* Ge₂SeTe [Pmn2₁]: r2SCAN+rVV10 calculated E_gap 0.52 eV
* Y₂CoIr₂Au [C2/m]: MACE-MPA-0 (machine-learned potential) VRH shear modulus G 49.64 GPa, Young's modulus (Voigt–Reuss–Hill average) 133.4 GPa, Poisson's ratio (Hill) 0.344, longitudinal wave speed c_L in a polycrystal 4.090 km/s, isotropic aggregate V_S 1.994 km/s, Debye temperature from elastic wave velocities 253.8 K
* In3Ga4AlAs8 [Pm], +1% biaxial strain in the (010) plane: OFR2 volume 24.8 Å^3/atom
* Fe₂PtMnNi₄ [P4/mmm]: PBEsol+DMFT calculated E_gap 0.00 eV
* C₄H₁₀N₄Se₂ [P1̄], external pressure of 4 GPa: rVV10 (remark: doubtful) directionally averaged hole effective mass (harmonic mean) 1.458 m0
* MnFe4Co2Ni [I4/mmm]: DFT-r2SCAN bulk modulus B_0 181 GPa
* Cu₆BiSbSe₈ [Amm2]: DFT-HSE06 (remark: doubtful: the average over energy may be far from the value at the Fermi level itself, and can even change the other way) DOS near E_F (about ±0.4 eV) 0.382 states/eV per atom
* Hf₃TiO₈ [P4̄m2], keeping the Hf₃ZrO₈ lattice: DFT-r2SCAN average distance from each atom to its closest neighbor 2.026 Å, ⟨d_NN⟩ (Ti site, 4-fold coordination) 1.994 Å